Computed values

Calculations on N on O's site near the interface of amorphous HfO2 on amorphous InGaZn4O7 (6.7 Å into the amorphous InGaZn4O7 from interface 1) with HISS (remark: one site in one model; a metastable level in HSE06; the same calculation in HSE06 missed its lab check) yield a (0/-1) charge transition level above the a-InGaZn₄O₇ VBM of 2.14 eV.